- tetragonal CdHgSe₂ [I-42d, No. 122], neutral missing Hg atom, 32-site supercell, all Δμ = 0 relative to the elemental phases: MS1 (remark: doubtful: it includes the strain energy of another functional's geometry) energy of formation 2.34 eV
- CrCo4 [C2/m], neutral Cr-on-Co antisite, 30-atom cell, Co-rich: DFT (PBEsol) (remark: doubtful: it relaxed to a cell whose proportions differ from the given one's by over 8%) energy of formation -0.08 eV
- cubic Hf₃SiO₈ [P-43m, No. 215], neutral missing O atom (4-fold site), 48-site supercell, all Δμ = 0 relative to the elemental phases: DFT (PBEsol) energy of formation 5.99 eV
- tetragonal CaZrIr₂ [P4/mmm, No. 123], neutral Zr-on-Ir antisite defect, 32-site supercell, all Δμ = 0 relative to the elemental phases: hybrid DFT (HSE06) (remark: doubtful: it includes the strain energy of another functional's geometry) energy of formation 2.84 eV
- rhombohedral ZrNb₂N₃ [R32, No. 155], neutral missing Nb atom (site 1 of 2), 48-site supercell, all Δμ = 0 relative to the elemental phases: MS-B86bl (remark: doubtful: it includes the strain energy of another functional's geometry) energy of formation 3.19 eV
- hexagonal LaFe₂Ga₉ [P6/mmm, No. 191], neutral missing Ga atom (10-fold site), 24-site supercell, all Δμ = 0 relative to the elemental phases: DFT (PBEsol) energy of formation 1.60 eV
- In5GaP4Sb2 [P3m1], neutral In vacancy (site 3 of 5), 36-atom cell, from the pure elements: DFT (PBEsol) energy of formation 1.02 eV
- tetragonal RbMnSe₂ [I-4m2, No. 119], neutral missing Rb atom, 36-site supercell, all Δμ = 0 relative to the elemental phases: optPBE-vdW (remark: doubtful: it includes the strain energy of another functional's geometry) energy of formation 2.46 eV